First-principles data

Crystal & Space group & System & Functional & Remark & Result \\
\hline
CeNi2Ge2 & #139 & - & OFR2 & - & power reflection coefficient at 589 nm 42.06 %; 589 nm refractive index 2.353; imaginary part of the refractive index at 589 nm 2.236; 193 nm refractive index 1.793; imaginary part of the refractive index at 193 nm 2.314 \\
LaRh3Ga2 & P6/mmm & neutral C interstitial, 36-atom cell & r2SCAN & - & maximum atomic displacement in the host lattice 0.467 angstrom \\
BaI$_{4}$ & P-1 & - & r2SCAN & - & cell volume per atom 48 Å³/atom \\
Fe5GaAl4 & P4/mmm & (110) surface, 6.0 Å film & HSE06 & doubtful & work function 4.7 eV \\
ordered GaP$_{0.2}$Sb$_{0.8}$ & I-4 & Si$_\text{Ga}$ (next to 4 Sb), 1 out of 20 & PBEsol+D3(BJ) & - & calculated max. energy gap near E$_{F}$ 0.238 eV; calculated energy separation between the highest filled and lowest empty states 0.000 eV \\
IrScLiSb & F-43m & - & PBEsol & - & conduction-band effective mass 0.84 m₀ \\
NbZr$_{3}$N$_{4}$ & R-3m & - & HSE06 & - & electronic DOS in a window of about ±0.4 eV centered on the Fermi energy 0.310 states/eV per atom \\
Ni2In3 & P-3m1 & (11-20) surface, 6.5 Å film & HSE06 & - & calculated band-gap energy 0.0 eV \\
Zn$_{2}$GeSe$_{4}$ & I-42d & - & r2SCAN & - & conduction-band effective mass 0.34 m₀ \\
ZrRb$_{2}$Cl$_{6}$ & I4/m & - & PBEsol & - & formation energy per atom -2.0 eV atom⁻¹ \\
SnMo$_{2}$WS$_{8}$ & P3m1 & V$_\text{Mo}^{0}$ (site 2 of 2), cell size N$_{atoms}$ = 36 & r2SCAN+rVV10 & - & electronic DOS in a window of about ±0.4 eV centered on the Fermi energy 0.105 states/eV per atom \\
Eu$_{2}$O$_{2}$S & P-3m1 & - & mBEEF & - & net spin moment 2.4 Bohr magnetons per atom \\
Hf2Ta3Nb2C7 & I4mm & B substituting for C (site 6 of 7), 14.3% B & rev-vdW-DF2 & - & electronic DOS in a window of about ±0.4 eV centered on the Fermi energy 0.311 states/eV per atom \\
(010) CeSi surface & Pnma & 3.8 Å thick & r2SCAN+SOC & - & ionisation energy 2.9 eV \\
(101) Cu$_{2}$PdSc$_{2}$ surface & P4/mbm & 12.3 Å thick & r2SCAN+rVV10 & - & surface energy σ 1.6 J m-2 \\
(001) MnCrV$_{3}$ surface & Cmcm & 8.1 Å thick & HSE06 & doubtful: it includes the strain energy of another functional's geometry & surface energy σ 3.3 J m-2 \\
beta-ZrSi & - & Cd$_\text{Zr}$, 25% Cd doping & HSEsol & - & electronic DOS in a window of about ±0.4 eV centered on the Fermi energy 0.354 states/eV per atom \\
RhIr$_{2}$Cr & I-4m2 & V$_\text{Ir}^{0}$ (site 1 of 2), 32-atom simulation cell, with respect to the elemental phases & vdW-DF-cx & doubtful: it includes the strain energy of another functional's geometry & formation energy E$_{f}$ 2.9 eV \\
(10-10) BiSn$_{2}$Cu$_{3}$ surface & P6$_{3}$/mmc & 3.6 Å thick & PBEsol & - & electronic DOS in a window of about ±0.2 eV centered on the Fermi energy 0.522 states/eV per atom \\
Ti2InN & P63/mmc & - & HSE06 & doubtful: it includes the strain energy of another functional's geometry & formation energy per atom -1.2 eV atom⁻¹ \\
Hg$_{3}$BeTe$_{4}$ & Amm2 & - & PBEsol & - & Voigt–Reuss–Hill shear modulus 16.32 GPa; Hill-averaged Young's modulus 43.60 GPa; Poisson's ratio (Voigt–Reuss–Hill average) 0.336; aggregate compressional wave velocity V$_{P}$ 2.977 km s⁻¹; shear sound speed (polycrystalline) 1.479 km s⁻¹; Θ$_{D}$ (elastic) 157.0 K \\
WScMg$_{2}$O$_{6}$ & R3 & Li$_\text{Mg}$ (site 2 of 2), 1 out of 8 & r2SCAN+D3(BJ)-ATM+SOC & - & electronic DOS in a window of about ±0.4 eV centered on the Fermi energy 0.433 states/eV per atom \\
MgRb$_{3}$H$_{5}$ & I4/mcm & Ga$_\text{Mg}$, 1 out of 4 & MACE-MPA-0 (machine-learned potential) & - & substitutional energy 0.4 eV \\
CaSn2Te3 & P-3m1 & - & TASK & - & directionally averaged hole effective mass (harmonic mean) 0.138 m₀ \\
GaMo$_{3}$Se$_{3}$ & P6$_{3}$/m & Al$_\text{Ga}$, 1 out of 4 & HSE06 & doubtful: it includes the strain energy of another functional's geometry & substitutional energy 0.7 eV \\
HgTeSe$_{2}$ & C2/m & - & HSE06+D3 & - & lattice parameter a 8.002 angstrom; lattice constant b 3.962 angstrom; c lattice constant 7.417 angstrom; density 7.232 g/cm³; avg. NN distance r$_{NN}$ 2.584 angstrom; angle β between the conventional lattice vectors a and c 108.3 degrees \\
Ge$_{2}$Te$_{3}$ & R-3m & free-standing 2D crystal, layer count 2 & r2SCAN & - & work function 5.0 eV \\
Ga2Te5 & I4/m & Rh substituting for Ga, 1 in 8 & PBEsol & doubtful: this method may have relaxed the cell to another structure than the given one & substitutional energy 1.2 eV \\
NaCaIrH6 & F-43m & neutral Na vacancy, 72-atom cell, from the pure elements & r2SCAN+D3(BJ)-ATM & - & formation energy E$_{f}$ 4.6 eV \\
Al$_{3}$AuPt$_{2}$Zr$_{3}$ & P31m & Au$_\text{Al}^{0}$, cell size N$_{atoms}$ = 54 & HSE06 & - & electronic DOS in a window of about ±0.4 eV centered on the Fermi energy 0.435 states/eV per atom \\
(110) InZnCaBa surface & F-43m & 13.9 Å thick & HSE06 & - & calculated band-gap energy 0.0 eV \\
ScCoZn & P31m & Ir substituting for Co (next to 6 Sc and 3 Zn), 1 in 9 & TM & doubtful: it includes the strain energy of another functional's geometry & substitutional energy -1.0 eV \\